DFT results

DFT-r2SCAN run on S incorporated on the Si sublattice where Si-terminated CoSi₂(111) meets β-Si₃N₄(0001) in a coincidence lattice, solute coverage 1 atom per 0.49 nm², 4:1 coincidence cell, 0° rotation, Si₃N₄ strained -1.2% and -1.2% (remark: not checked against measurements; an idealized interface, with no sites tried inside the Si3N4; the fracture surfaces are metastable) finished: substitutional-solute segregation energy to the CoSi₂ fracture surface from bulk CoSi₂ (negative for favorable segregation) = -1.95 eV
LC-ωPBE-D3(BJ)/SMD//B3LYP-D4 run on Si–O bond-breaking reaction of water with Si(OH)₃-OSi(OH)₃ (a cluster mimicking SiO₂) promoted by F⁻(aq), associative attack at 1 molar etchant, with 3 more water molecules included explicitly (remark: this method missed its lab check) finished: Gibbs free energy of activation ΔG‡ at 25 °C for the greatest climb from the reactants or any previously reached minimum = 66.7 kJ mol⁻¹, lg(k/s⁻¹) per bond from Eyring theory at 25 °C and c(etchant) = 1 mol/L = 1.1
LAK on r²SCAN geometries run on amorphous InGaZnO_x (In/Ga/Zn molar ratio 3/2/1), Ga atom (bonded to 4 O at 1.81 to 1.86 Å), quenched sample no. 1, free of defects (remark: such values missed their lab check; a learned potential made the glass) finished: gallium-71 quadrupolar coupling C_Q = 11.5 MHz
transition-state theory on rev-vdW-DF2//r²SCAN+rVV10 run on clean Mo(110), MoCl5 adsorbed on a full inhibitor layer of butanal (bound by butanal → C4H7O* + ½ H2; 5.9 per nm²), less one molecule per cell,, 1.54 nm² surface unit cell (remark: not checked against measurements; each molecule is taken to wait as the bound ion; the adsorbed precursor is ionized, so this holds only at about one per cell; with estimated vibrations) finished: activation energy of non-dissociative desorption at 400 °C (Arrhenius) = 1.25 eV, log10[k_des,mol (s⁻¹)] at 250 °C = 4.7, log10[k_des,mol (s⁻¹)] at 400 °C = 7.5, log10[k_des,mol (s⁻¹)] at 550 °C = 9.1
LAK on r²SCAN geometries run on amorphous InGaZnO_x (In/Ga/Zn molar ratio 3/1/2), O atom (bonded to 2 In and 2 Zn; 3.29 Å from the defect) at interstitial H (charge -1; as a hydroxyl; nearest metals Zn at 2.4 Å, Zn at 2.4 Å, Zn at 2.5 Å, In at 2.8 Å and In at 2.9 Å) (remark: such values missed their lab check; a learned potential made the glass; metals trap two of the electrons, and in HSE06 such forms are almost never as stable as charge +1) finished: ¹⁷O quadrupole coupling constant (C_Q) = -1.01 MHz
HSE06 on r²SCAN geometries run on amorphous In-Ga-Zn oxide (In:Ga:Zn = 1:3:2), O atom (bonded to 3 Ga; 2.84 Å from the defect) at an O vacancy holding two H (charge +2; as one H on metal and a hydroxyl; the missing O was bonded to 2 Ga and 1 Zn; nearest metals Ga at 1.9 Å, Ga at 2.0 Å, Zn at 2.9 Å, Ga at 3.3 Å and Ga at 3.3 Å) (remark: such values missed their lab check; a learned potential made the glass) finished: ¹⁷O quadrupole coupling constant (C_Q) = 6.23 MHz
PBEsol on HSE06 geometries run on HfO2/SiO2 on Si(001) (model 2), Si dangling bond (backed by two Si and one O) (charge 0; spin moment 1 μB; 0.6 Å into the Si from the Si/SiO2 interface at the channel's lower face; nearest its centre are Si at 0.0 Å, O at 1.6 Å and Si at 2.3 Å) in a stack (remark: atoms' shifts narrowly missed their lab check; one small model of the interface) finished: initial-state Si 2p binding energy shift due to the defect, for a single atom 3.8 Å from the defect centre = 0.00 eV, initial-state O 1s binding energy shift due to the defect, for a single atom 3.8 Å from the defect centre = 0.00 eV, average initial-state Si 2p BE shift due to the defect for 3 atoms 3.9 Å from its center = 0.00 eV, initial-state O 1s binding energy shift due to the defect, for a single atom 3.9 Å from the defect centre = 0.01 eV, initial-state O 1s binding energy shift due to the defect, for a single atom 4.0 Å from the defect centre = 0.00 eV, initial-state O 1s binding energy shift due to the defect, for a single atom 4.2 Å from the defect centre = 0.02 eV
DFT-r2SCAN run on amorphous InGaZnO_x (In/Ga/Zn molar ratio 5/1/6), O atom (bonded to 3 In; 2.93 Å from the defect) at interstitial H (charge -1; as H on metal; nearest metals In at 1.9 Å, Zn at 1.9 Å, Zn at 3.0 Å, In at 3.1 Å and In at 3.3 Å) (remark: such values missed their lab check; a learned potential made the glass; usually not the lowest form at this charge) finished: ¹⁷O quadrupole coupling constant (C_Q) = 2.03 MHz, electric field gradient asymmetry parameter = 0.49
DFT-r2SCAN run on TaN (space group P-6m2), Mo migration by the vacancy mechanism, on Ta's site, paired with a vacancy of Ta, rich limits set by the pure elements or spontaneous vacancies, ignoring other compounds (remark: this method missed its lab check; diffusion in real samples may be far faster) finished: Q with thermal equilibrium vacancies (Ta-rich limit) = 7.12 eV, Q with thermal equilibrium vacancies (N-rich limit) = 4.46 eV
DFT-r2SCAN run on bixbyite In₂O₃, As interstitial, most stable configuration on the diffusion path (remark: a rival form or path lies close; not checked against measurements) finished: lowest principal value of the force dipole tensor at defect charge q = +3, Fermi level at the top of the valence band (positive when it dilates the crystal) = 16.7 eV, middle eigenvalue of the elastic dipole tensor, charge state +3, E_F at the valence band maximum (positive for lattice expansion) = 16.7 eV, maximum eigenvalue of the elastic dipole tensor P_ij for q = +3 and E_F = E_VBM (positive = expansive) = 28.4 eV
PBEsol + transition-state theory with r²SCAN vibrations run on Hf₂Si (space group I4/mcm, #140), Hf self-interstitial (remark: the same calculation in r2SCAN missed its lab check on diffusion in compounds; a lower path may exist) finished: base-10 logarithm of the point-defect diffusivity (cm²/s) at 300 °C for migration within the basal plane = -4.2
ωB97X-D3(BJ) run on gas-phase reaction CoCp(CO)2 + SiH(NH2)3 → CoH(CO)2 + Si(NH2)3(cyclo[CHCHCHCHCH]), second reactant: a molecular model of a hydride on nitride; surface modeled: silicon nitride finished: length of the new cobalt–hydrogen bond in the first reaction product = 1.58 Å, Mayer bond index for the Co-H bond formed in the first product = 0.88, net atomic charge of Co in the first product by Hirshfeld partitioning = 0.10 e, length of the newly formed Si–C bond in the second product = 1.91 Å, second-product Mayer bond order for the newly created Si–C bond = 0.92, partial atomic charge of silicon in the second product (Hirshfeld method) = 0.45 e